Formula	Symmetry	Case	Theory	Remark	Electron affinity (EA) [eV]
hexagonal GdCl3(0001)	-	4.1 Å film	PBE	-	5.60
Ge5STe4	Cm	(010) surface, 6.1 Å film	PBEsol	-	4.25
ordered HfS1.5Se0.5	Cm	2D slab, 2 layers	LDA	doubtful	5.46
ordered ZnSe0.5Te0.5(11-20)	P3m1	8.3 Å film	PW91	-	3.50